Simulation summary

When Ag2CdSiSe3S (space group P1) is calculated with r2SCAN meta-GGA, the ΔEf is -0.48 eV/atom.
We ran r2SCAN meta-GGA on CdAl5O8 (space group F-43m) and found that its ΔEf is -2.74 eV/atom.